Simulation summary

## TiCrGaO6 [P4_2nm, No. 102]
r2SCAN+U results
NN Cr–O separation: 1.83 Å
NN Ti–O separation: 1.90 Å
NN Ga–O separation: 1.94 Å

## C13H14AgBF4N2S2 [P-1]
r2SCAN+rVV10 results
NN C–H separation: 1.08 Å
NN C–N separation: 1.34 Å
NN B–F separation: 1.40 Å
NN C–S separation: 1.74 Å
NN Ag–N separation: 2.15 Å

## C22H20N2O18U2 [P-1]
r2SCAN+rVV10 results
NN H–O separation: 1.00 Å
NN N–H separation: 1.02 Å
NN H–C separation: 1.08 Å
NN C–O separation: 1.22 Å
minimum C–C interatomic distance: 1.38 Å
NN U–O separation: 1.79 Å

## CaNi5Sb3 [Cmcm]
r2SCAN results
NN Ni–Sb separation: 2.44 Å
minimum Ni–Ni interatomic distance: 2.52 Å
NN Ca–Sb separation: 3.26 Å

## Zn3MgBa2 [Cmcm, No. 63]
r2SCAN results
minimum Zn–Zn interatomic distance: 2.62 Å
NN Mg–Zn separation: 2.91 Å
NN Ba–Zn separation: 3.25 Å

## RhCo3 [Pmm2, No. 25]
r2SCAN results
minimum Co–Co interatomic distance: 2.44 Å
NN Co–Rh separation: 2.51 Å

## Al20V2Eu [Fd-3m, No. 227]
r2SCAN results
NN V–Al separation: 2.56 Å
minimum Al–Al interatomic distance: 2.68 Å
NN Eu–Al separation: 3.12 Å

## AlSb2O6 [P321]
r2SCAN results
NN Al–O separation: 1.90 Å
NN Sb–O separation: 1.98 Å

## Ga2Sr3Si3 [Cmcm, No. 63]
r2SCAN results
minimum Si–Si interatomic distance: 2.33 Å
NN Ga–Si separation: 2.47 Å
NN Sr–Si separation: 3.17 Å

## CrMnFe2 [F-43m]
r2SCAN results
NN Cr–Fe separation: 2.52 Å
NN Cr–Mn separation: 2.52 Å
NN Mn–Fe separation: 2.52 Å

## LaMgPt2Ga2 [P-3m1]
r2SCAN results
NN Pt–Ga separation: 2.53 Å
NN Mg–Ga separation: 2.87 Å
NN La–Pt separation: 3.30 Å

## Ge2OF4 [Cc, No. 9]
r2SCAN+rVV10 results
NN Ge–O separation: 1.69 Å
NN Ge–F separation: 1.71 Å

## AlCrFe2 [P4/mmm, No. 123]
r2SCAN results
NN Fe–Cr separation: 2.45 Å
NN Fe–Al separation: 2.55 Å

## Fe3V [Fm-3m, No. 225]
r2SCAN results
minimum Fe–Fe interatomic distance: 2.50 Å
NN V–Fe separation: 2.50 Å

## Cd4Ca5Sr [P4/mmm, No. 123]
r2SCAN results
NN Ca–Cd separation: 3.29 Å
minimum Sr–Sr interatomic distance: 3.86 Å

## CdSrNa2As2 [Pmc2_1, No. 26]
r2SCAN+rVV10 results
NN Cd–As separation: 2.72 Å
NN Na–As separation: 2.89 Å
NN Sr–As separation: 3.08 Å

## Ir2W3N [P4_132, No. 213]
r2SCAN results
NN W–N separation: 2.15 Å
minimum Ir–Ir interatomic distance: 2.59 Å

## hexagonal CsMgPO4·6H2O
r2SCAN+rVV10 results
NN H–O separation: 0.99 Å
NN P–O separation: 1.54 Å
NN Mg–O separation: 2.05 Å
NN Cs–O separation: 3.36 Å

## Ga2ZnMg4 [Cmcm, No. 63]
r2SCAN results
NN Mg–Zn separation: 2.72 Å
NN Mg–Ga separation: 2.79 Å

## Bi6IrNi [C2/m, No. 12]
r2SCAN+rVV10 results
NN Ni–Bi separation: 2.64 Å
NN Ir–Bi separation: 2.71 Å

## Nb4ZnGaC2 [P-6m2]
r2SCAN results
NN Nb–C separation: 2.17 Å
NN Nb–Ga separation: 2.83 Å
NN Nb–Zn separation: 2.85 Å

## PdCu3Cl8 [C2/m, No. 12]
r2SCAN+rVV10 results
NN Cu–Cl separation: 2.27 Å
NN Pd–Cl separation: 2.30 Å

## InV2TaC2 [P6_3/mmc, No. 194]
r2SCAN results
NN V–C separation: 2.03 Å
NN Ta–C separation: 2.23 Å
NN V–In separation: 2.93 Å

## Zn4MgCa2Ba [R-3m, No. 166]
r2SCAN results
NN Mg–Zn separation: 2.72 Å
NN Ca–Zn separation: 2.93 Å
NN Ba–Zn separation: 3.46 Å

## IrCo2Hf6 [Immm, No. 71]
r2SCAN results
NN Hf–Co separation: 2.46 Å
NN Hf–Ir separation: 2.71 Å

## PdLaSi3 [P2/m, No. 10]
r2SCAN results
minimum Si–Si interatomic distance: 2.34 Å
NN Pd–Si separation: 2.40 Å
NN La–Si separation: 3.13 Å

## AlInSe3 [P6_1, No. 169]
r2SCAN+rVV10 results
NN Al–Se separation: 2.37 Å
NN In–Se separation: 2.61 Å

## Ga2RhLa [Cmmm, No. 65]
r2SCAN results
NN Rh–Ga separation: 2.53 Å
NN La–Rh separation: 3.25 Å

## PaCeK2S4 [P2/m, No. 10]
r2SCAN+rVV10 results
NN Pa–S separation: 2.80 Å
NN Ce–S separation: 2.87 Å
NN K–S separation: 3.15 Å

## Sn3Pd4YLa2 [P-4m2, No. 115]
r2SCAN results
NN Pd–Sn separation: 2.60 Å
NN Y–Pd separation: 2.80 Å
NN La–Pd separation: 3.38 Å

## CaMo3B4O12 [C2, No. 5]
r2SCAN+U results
NN B–O separation: 1.34 Å
NN Mo–O separation: 2.00 Å
NN Ca–O separation: 2.38 Å

## Zn4Au3Ca2Ge [P-4m2, No. 115]
r2SCAN results
NN Au–Zn separation: 2.51 Å
NN Zn–Ge separation: 2.59 Å
NN Ca–Zn separation: 3.22 Å